First-principles data

crystal  symmetry  system  functional  remark  result  lab value
cubic perovskite SnBaO₃  -  Co_Sn, 1 in 8  hybrid DFT (HSE06)  doubtful  calculated widest gap near the Fermi level 1.700 eV  undoped SnBaO3 (perovskite, Pm-3m): band gap 3.1 eV
WC-type NbN  P-6m2  Mo substituting for Nb, 1 in 18  vdW-DF2  -  substitution energy 1.36 eV  -
orthorhombic NaHSe  No. 40  As_Se, 1 in 16  DFT-PBEsol  -  calculated gap between filled and empty levels 0.404 eV  -
tetragonal Al₂MgO₄  No. 141  Ag_Al, 1 in 8  N12  doubtful: the moment doesn't fit the electron count, so bands are partly filled on this k-mesh  calculated widest gap near the Fermi level 3.030 eV; calculated gap between filled and empty levels 0.000 eV  -
cubic IrCaP  No. 198  Au_Ir, 1 in 8  PET-OMat-S (machine-learned potential)  -  substitution energy 0.67 eV  -
tetragonal RuW₂Ta₃(101) surface  No. 123  12.1 Å film  DFT (r2SCAN)  -  surface energy 3.42 J/m2  -
tetragonal RuIn₇Sb₈  No. 115  far pair  TM  doubtful  net spin moment of the cell 0.499 μB; largest spin moment on one atom 0.111 μB  -
tetragonal NiSi₂  No. 139  neutral Ni_Si, under -0.75% of biaxial strain in the (001) plane, 24-atom cell, Ni-rich  PET-OMat-S (machine-learned potential)  -  formation energy -0.95 eV  -
MgNi4O8  R-3m  N substituting for O (3-fold site), 1 in 16  DFT (r2SCAN)  not the ground state  lattice constant a 5.660 Å; lattice constant c 14.53 Å; mean distance from the doped site to its 3 nearest neighbours 1.860 Å; change in volume per atom 0.098 %  -
monoclinic PtIrGe₂(001) surface  No. 11  18.6 Å film  DFT (r2SCAN)  -  mean distance to the nearest neighbour 2.474 Å; distance between the film's outermost nuclei 17.45 Å; shortest distance between two atoms 2.433 Å  -
tetragonal In₂CdO₄  No. 141  Te_Cd, 1 in 4  DFT (r2SCAN)  -  net spin moment of the cell 0.000 μB; largest spin moment on one atom 0.000 μB  -
tetragonal Hf₃Si₂(101) surface  No. 127  8.0 Å film  GAM  doubtful: it includes the strain energy of another functional's geometry  surface energy 2.99 J/m2  -
orthorhombic RbC(010) surface  No. 62  4.7 Å film  DFT (r2SCAN)  doubtful  calculated smallest direct gap 2.601 eV  -
CsCaI3  R-3c  Br substituting for I, 1 in 18  DFT (LDA)  doubtful: the cells may differ in a second way, such as a distortion that only some of them made, so their differences needn't come from the stated change  calculated widest gap near the Fermi level 3.583 eV; calculated gap between filled and empty levels 3.583 eV  -
hexagonal CoTi₅(101̄0) surface  No. 194  14.1 Å film  BEEF-vdW  doubtful: it includes the strain energy of another functional's geometry  surface energy 1.84 J/m2  -
orthorhombic NaLi₂Ba₃SbBi₂  No. 38  -  DFT-PBEsol  -  volume 33.3 Å³/atom  -
monoclinic In₆AsSb₅  No. 5  neutral V_Sb (site 5 of 5), 36-atom cell, from the pure elements  DFT (r2SCAN)  -  formation energy 2.75 eV  -
tetragonal Ga₂In₂BAs₅  No. 119  Te_B, 1 in 5  DFT (LDA)  doubtful: it includes the strain energy of another functional's geometry  substitution energy -1.76 eV  -
orthorhombic Li₂KAs(100) surface  No. 59  8.9 Å film  TASK  -  ionization energy 3.31 eV  -
Fe8Ga  I4/mmm  -  BEEF-vdW  -  density of states within about 0.2 eV of the Fermi level 0.858 states/eV per atom; spin polarisation near the Fermi level -35.33 %; largest spin moment on one atom 2.468 μB  -
cubic PdFr₂Br₆(111) surface  No. 225  6.2 Å film  DFT-PBEsol  -  surface energy 0.07 J/m2  -
tetragonal GaAlCuLiSe₄  No. 82  -  PBEsol+D3  -  formation energy -0.74 eV/atom  -
orthorhombic PbCaGeO₄  No. 43  -  hybrid DFT (HSE06)  -  volume 15.1 Å³/atom  -
Sn3Ge9Si2  P1  neutral Si-on-Sn antisite (site 1 of 3), 28-atom cell, from the pure elements  optPBE-vdW  doubtful: it includes the strain energy of another functional's geometry  formation energy -0.24 eV  -
orthorhombic PtRhW(100) surface  No. 44  5.5 Å film  DFT (r2SCAN)  -  surface energy 2.61 J/m2  -
monoclinic ordered Co₃Al₂.₅Ga₁.₅  No. 6  -  MACE-MPA-0 (machine-learned potential)  -  formation energy -0.43 eV/atom  -
tetragonal In₅Ti₂  No. 127  Ag_In (site 1 of 2), 1 in 20  r2SCAN+SOC  -  density of states within about 0.4 eV of the Fermi level 0.680 states/eV per atom  -
UCrC2  Pnma  B substituting for C (6-fold site), 1 in 16  r2SCAN+rVV10  -  density of states within about 0.4 eV of the Fermi level 0.917 states/eV per atom  -
orthorhombic In₄GeS₃(100) surface  No. 59  8.3 Å film  PET-OMat-S (machine-learned potential)  -  surface energy 0.22 J/m2  -
trigonal Pt₄S₂Se₅Te  No. 156  neutral V_Pt (site 3 of 4), 36-atom cell  optB88-vdW  -  density of states within about 0.4 eV of the Fermi level 0.348 states/eV per atom  -
olivine MnPO₄  -  Ti_Mn, 25% Ti  WC  not the ground state  net spin moment of the cell 13 μB; largest spin moment on one atom 4.292 μB  -
monoclinic Rb₂H₂Te(010) surface  No. 15  5.9 Å film  SCAN+rVV10  -  electron affinity 0.87 eV  -